LDA run on Al2 Te3 (space group P-3m1, no. 164), -2.4% uniaxial strain along [11-20] finished: computed band gap = 0.00 eV; vs experiment: unstrained Al2 Te3 (phase not stated): band gap 2.5 eV
GGA-PBE run on O9 Pb3 Sn1 Ti2 (space group Cm, no. 8), +4.5% shear strain between [001] and [010] finished: computed band gap = 2.28 eV
vdW-DF2 run on ordered Sn0.5Ge0.5O2 (space group P21/c, no. 14), +1% biaxial strain in the (001) plane, other dimensions held (remark: doubtful: the gap is so narrow that the bands may be crossed or inverted) finished: computed band gap = 0.07 eV
HSE06@PBE run on Bi1 Li1 O6 W1 (space group Imma, no. 74) finished: computed band gap = 2.80 eV
HSE06@PBE run on Cl3 Y1, freestanding sheet, +1.5% biaxial strain in its plane finished: computed band gap = 6.79 eV
GGA-PBEsol run on Ge1 Sb1 Sn2 (space group Cm, no. 8) finished: computed band gap = 0.00 eV
LDA run on Cd4STe3 (space group Pmm2) finished: computed band gap = 0.29 eV
HSE run on La2YAlO6 (space group P4/mmm) finished: computed band gap = 3.30 eV
GGA-PBEsol run on Cd2 Mg1 Se3 (space group P21, no. 4), +1% uniaxial strain along [010] (remark: doubtful: it relaxed to a cell whose proportions differ from the given one's by over 8%) finished: computed band gap = 1.13 eV
HSE run on ordered Sn0.5Si0.5O2 (space group Cmmm, no. 65) finished: computed band gap = 4.02 eV
r²SCAN run on WMoO6 (space group P21), -1.5% uniaxial strain along [010] finished: computed band gap = 1.52 eV
r²SCAN run on ordered NbAs0.75P0.25 (space group C2, no. 5), -0.8% biaxial strain in the (010) plane finished: computed band gap = 0.00 eV
LDA run on Co1 Cu1 (space group R-3m, no. 166), +1.5% uniaxial strain along [11-20] finished: computed band gap = 0.00 eV
TPSS run on hexagonal WSi2 (space group P6222) finished: computed band gap = 0.00 eV; vs experiment: WSi2 (hexagonal, P6222): band gap 0.4 eV (film, from temperature dependence of resistivity, resistivity versus temperature)
WC run on As2 Ba1 Hg2 (space group I4/mmm, no. 139), +2.4% uniaxial strain along [110], other dimensions held finished: computed band gap = 0.00 eV
LDA run on Pb1 S1 Se1 Sn1 (space group R3m, no. 160), +0.8% biaxial strain in the (0001) plane finished: computed band gap = 0.00 eV
HSE run on PbSnI4 (space group R-3m) finished: computed band gap = 2.53 eV
HSE run on B1 AlN finished: computed band gap = 5.83 eV; vs experiment: AlN (P63mc): band gap 6.1 eV
HSE06@PBE run on W2Se3Te, sheet finished: computed band gap = 1.89 eV
r²SCAN run on Co4 Fe1 Mn1 Ni2 (space group P3m1, no. 156) finished: computed band gap = 0.00 eV
mBJ run on Mn1 O4 Pb1 (space group Cmmm, no. 65), on the lattice of MnSnO4 finished: computed band gap = 1.32 eV
GGA-PBEsol run on Mo1 P4 Ta1 W2 (space group Cm, no. 8) finished: computed band gap = 0.00 eV
HSE06@PBE run on Ba1 Hf2 O6 Sr1 (space group P4/mmm, no. 123), -0.8% biaxial strain in the (001) plane finished: computed band gap = 5.36 eV
r²SCAN run on SrCaTa2O6 (space group Imm2), -3.6% biaxial strain in the (001) plane finished: computed band gap = 0.00 eV